DFT results

According to PET-OMat-S+D3(BJ) (machine-learned potential), α-quartz SiO₂ (+2% biaxial strain in the (0001) plane) has an energy relative to the unstrained structure of 2.909 meV per atom and a half-trace of the in-plane stress tensor (compression negative) of 1.814 GPa.

At the PBE level, Li₂AgSn (Fm3̄m, No. 225) shows an electronic density of states near the Fermi level (within about 0.2 eV) of 0.299 states/eV per atom, a mean carrier speed at the Fermi energy of 10.42 10⁵ m/s, a polycrystalline shear modulus in the Voigt-Reuss-Hill approximation of 17.71 GPa, a Hill-averaged Young's modulus of 46.59 GPa, a C11 of 47.68 GPa and a C12 of 39.16 GPa.

At the PBE level, VNbS₄ (Cmmm, No. 65) shows an electronic density of states near the Fermi level (within about 0.2 eV) of 0.698 states/eV per atom, a DOS spin polarization near E_F of 26.77 % and a max. atomic spin moment m_s of 0.924 μ_B.

Experiment gives unstrained BN (wurtzite, P63mc) a = 2.55 Å (300 K) and a density of 3.49 g/cm³ (296 K). At the PBE level, wurtzite BN (+1% biaxial strain in the (0001) plane) shows an a-axis length of 2.578 angstrom, a cell parameter along the c axis of 4.216 angstrom, a ρ of 3.397 g/cm3, an average nearest-neighbour interatomic distance of 1.579 angstrom, a minimum first-shell distance around N of 1.579 angstrom and a maximum first-shell N–neighbour separation r_max of 1.580 angstrom.